Computed values

We ran r²SCAN+rVV10 on Ba4SiI3 (space group P2/c) and found that its NN Ba–Si separation is 3.16 angstrom and its NN Ba–I separation is 3.48 angstrom. When Gd2YN3 (space group P-3m1) is calculated with r2SCAN meta-GGA, the NN Y–N separation is 2.46 angstrom and the NN Gd–N separation is 2.48 angstrom.